{"formula": "CrCoIr2", "sg": "Amm2", "xc": "DFT-r2SCAN", "nearest neighbours (Co–Ir) [Å]": 2.59, "nearest neighbours (Cr–Ir) [Å]": 2.60}